First-principles data

According to r²SCAN+rVV10, beta-V2O5 in P21/m has an elastic constant C46 of 4.0 GPa.

According to r²SCAN+rVV10, monoclinic EuK₅P₄Ta in Cc has a calculated energy gap of 0.37 eV.

At the DFT-r2SCAN level, SrMgAg2Zn2 in P-3m1 (remark: metallic, and in good metals electrons carry most of the heat) shows a κe (Wiedemann–Franz, 300 K) of 70 W/(m K), a ratio of bulk modulus to shear modulus of 2.28, a P-wave velocity VP of 3.81 km/s, a speed of sound (transverse waves) of 2.00 km/s, an average elastic wave velocity vm of 2.24 km/s, a TD of 239 K and a minimum lattice contribution to the thermal conductivity of 0.56 W/(m K).

According to r²SCAN+SOC, rhombohedral CuMnSeTe in R3m has a magnetocrystalline anisotropy coefficient of 0.78 MJ/m³ and a magnetocrystalline anisotropy energy of 0.48 meV per magnetic atom.

At the DFT-r2SCAN level, Pd6GaGe in I-42m shows a reflectance at 450 nm of 55 %, a reflectance at 550 nm of 61 %, a reflectance at 633 nm of 61 % and a reflectance at 650 nm of 62 %.

At the r²SCAN+rVV10 level, triclinic C₁₄H₁₁NO in P-1 shows a Bader volume averaged over C sites of 10.4 Å³, a Bader volume averaged over H sites of 6.3 Å³, a Bader volume averaged over O sites of 16.6 Å³ and a Bader volume averaged over N sites of 13.7 Å³.

According to DFT-r2SCAN, orthorhombic La₅Pd₆ in Cmmm has an ε″ (interband, 3 eV) of 12 and an ε″ (interband, 5 eV) of 7.3.

At the DFT-r2SCAN level, the 189Os nuclear gamma resonance (NGR) spectrum of monoclinic ordered Cs₀.₅Li₀.₅OsO₄ in C2/m shows an Os Mössbauer isomer shift with respect to the ¹⁸⁹Ir source of -2.73 mm/s.

According to r²SCAN+rVV10, triclinic C₂₈H₂₂CuN₈O₆ in P-1 has an atomic volume of 9.3 Å3/atom.

At the r²SCAN+U level, double perovskite La₂NiO₆Ti shows a dE_g/dP of -6.0 meV/GPa, a calculated band gap volume deformation potential of 1.00 eV, a calculated dE_g^dir/d ln V of 1.10 eV, a logarithmic derivative of the magnetic moment with respect to volume of 0.02 and an inverse volume compressibility of 167 GPa.

According to DFT-r2SCAN, triclinic Al₃CuSe₅ in P1 has an electron DOS mass mde of 0.21 m_0, an electron effective density of states (Nc) at 300 K of 2.4e+18 per cm³, a CB1–CB2 separation of 1.46 eV, a hole mass of 2.0 m_0, a DOS effective mass m*_DOS (holes) of 3.6 m_0 and an effective DOS Nv (T = 300 K) of 1.7e+20 per cm³.

At the DFT-r2SCAN level, trigonal AlLaO₆U in P-31c shows a splitting of the top two valence bands of 0.14 eV.